crystal	space group	case	functional	remark	result
the reaction N2H4* → NH2NH* + H* on Ru(0001) precovered with 1.9 (Cp) per nm²	-	1.59 nm² cell	optB88-vdW//rev-vdW-DF2	the same calculation in rev-vdW-DF2 missed its lab check on clean surfaces' barriers	activation barrier from the adsorbed reactant 0.85 eV; reverse activation barrier from the separately adsorbed products 1.63 eV
Cl in place of one Si atom 0.6 Å below the Si-terminated hexagonal MoSi2(10-11) surface	-	Cl relaxes off the site	rev-vdW-DF2	this method missed its lab check on pure metals	substitution energy (Cl taken from gaseous HCl minus ½ H2, Si returned to solid Si) -0.25 eV; segregation energy (from the like site 4.5 Å deep, negative if this site is favored) -4.27 eV
OH-terminated amorphous Al2O3 (7.2 OH nm⁻²)	-	reaction OH* + CF3C2H4SH → C3H4F3S* + H2O, simulation cell cross-section 1.11 nm²	r2SCAN+rVV10	one patch of a glass that a learned potential made; the slab has a lower form	length of the new Al-S bond in the product 2.25 Å
Ge(110) covered with hydrogen except at the reacting site	-	band of the Ge-H stretch of GeH bonded to three Ge (2 modes per cell) at the reacting site after the step GeH4(g) → GeH3* + H* (at two bonded surface atoms (bare Ge and bare Ge)), supercell cross-section 1.4 nm²	r2SCAN+rVV10	not checked against measurements; this method's intensities are noisy on Si and Ge, and weak ones by twofold or more; the product may have lower forms	infrared intensity (per cell, field normal to the surface) 22 km/mol
Mg-doped wurtzite ZnO with Mg on 16.7% of cation sites	-	(0001) layer biaxially strained by -3%, one quasi-random Zn40Mg8O48 structure, one polar domain	DFT-LDA	not checked against measurements	elastic constant C11 223 GPa; elastic constant C12 145 GPa; elastic constant C13 133 GPa; elastic constant C33 293 GPa; elastic constant C44 32 GPa
orthorhombic (Pca2_1) Hf0.5Zr0.5O2(001) ferroelectric capacitor with Pt(111) electrodes at zero bias	-	8 cation planes thick, ordered alloy, fcc Pt strained to fit the film, abrupt single-domain model, polarization counted from cubic fluorite, polarized from bottom to top, with one O moved from the film's outermost layer into the electrode at the top interface, one per 53 Å², neutral cell	r2SCAN+rVV10	not checked against measurements; the electrode is strained by up to 5.7%; an unfinished lab check has two electrodes in the wrong order	energy to move that O into the electrode 3.90 eV
amorphous InGaZnO4 of low density (5.53 g/cm³)	-	O atom (bonded to 2 Ga and 1 Zn; 2.97 Å from the defect) at an O vacancy (charge 0; the missing O was bonded to 1 In, 2 Ga and 1 Zn; nearest metals Ga at 1.7 Å, Zn at 1.8 Å, In at 2.4 Å, Ga at 2.5 Å and Ga at 3.4 Å)	HSE06 on r2SCAN geometries	such values missed their lab check; a learned potential made the glass	quadrupole coupling C_Q of ¹⁷O 5.97 MHz
TiSi	Pnma	F migration by the interstitial mechanism, in the slowest direction, along [001]	r2SCAN+rVV10 + harmonic transition-state theory on rescaled r2SCAN geometries and vibrations	not checked against measurements; most of the impurity would be trapped at vacancies, so a measured diffusivity would be lower	log10 of the diffusivity in m²/s (100 °C) -27.4; log10 of the diffusivity in m²/s (400 °C) -17.9; log10 of the diffusivity in m²/s (800 °C) -13.5; activation energy of diffusion (Arrhenius slope at 400 °C) 1.58 eV; log10 of the diffusion prefactor D0 in m²/s (400 °C) -6.1